transition-state theory on HSE06-D3(BJ)//r²SCAN+rVV10 predicts that the reaction O-Zr(NEtMe)3* + NH3 → O-Zr(NH2)(NEtMe)2* + HNEtMe (co-reactant's ligand exchange; following O-H* + Zr(NEtMe)4 → O-Zr(NEtMe)3* + HNEtMe; the grafted Zr is bonded to one O and one OH of the surface) on α-cristobalite SiO2(101) with 4.9 single silanols per nm² (1.63 nm² cell) (remark: r2SCAN+rVV10 missed its lab check on barriers; a lower path may exist; the products lie above the transition state) has a log10 of the surface reaction rate constant in s⁻¹, starting from the adsorbed state, at 300 °C of 7.6 and a log10 of the surface reaction rate constant in s⁻¹, starting from the adsorbed state, at 400 °C of 8.3.